We ran r²SCAN on intermetallic TaRhCu (Imm2) and found that its formation energy is -0.3 eV per atom.
When the iron sulfide Fe₄S₃ (P1̄) is calculated with r2SCAN+rVV10, the computed least direct gap is 0.77 eV.
We ran r²SCAN on the indium titanium tungsten nitride InTiWN₂ (C2/m) and found that its volume is 13 Å³ per atom.
When the scandium zirconium nitride ScZr₃N₅ (Pbam) is calculated with r²SCAN, the density is 5.90 g/cm³, the cohesive energy is 6.84 eV/atom and the states at Fermi level is 0.014 per eV per atom.
We ran HSEsol on the barium titanium arsenide Ba₄TiAs₄ (P4̄3n) and found that its computed band gap is 1.5 eV.
When VTcO4 (I41md) is calculated with a test of r2SCAN+U's magnetic order (no splitting calculated) (remark: not an altermagnet), the mean altermagnetic splitting in HSE06 is 0.000 eV.
When the (210) surface of Sc6Ni8Rh8Si7 (Fm-3m) (no spin) is calculated with r²SCAN, the surface energy is 2.1 J/m².
We ran r²SCAN on intermetallic Ni₄Pd₃Cu (001) (P4mm) and found that its surface energy is 1.6 J/m².
We ran r²SCAN on the strontium copper oxide SrCu₂O₃ (Cmmm) and found that its net magnetic moment is 0.0 μB per atom.
When the cadmium manganese sulfide CdMn₃S₄ (P3m1) is calculated with r2SCANh, the largest atomic moment is 4.29 μB, the magnetisation is 0.00 T and the lead of parallel spins over the best other order is -96 meV per magnetic atom.
When Cs3AuSn4 (P-4m2) is calculated with HSE, the computed least direct gap is 1.00 eV and the computed band gap with spin-orbit coupling is 0.78 eV.
When intermetallic MnPt₂ (103) (P4/mmm) is calculated with r²SCAN, the surface energy is 1.7 J/m².